First-principles data

Crystal & Symmetry & Case & Method & Voronoi spin population of the atom [electrons] & s-projected spin magnetization within the atom's PAW sphere [electrons] & Local p-channel spin population (PAW-sphere projection) [electrons] & d-orbital spin population in the atom's PAW sphere [electrons] \\
\hline
diamond cubic Si & Fd-3m & Se on Si's site next to a vacancy of Si, charge +1, spin 1/2, about Cs symmetry, nucleus: Si with 3 Si at 2.34 Å, with the most spin & hybrid DFT (HSE06) & 0.539 & 0.036 & 0.179 & -0.002 \\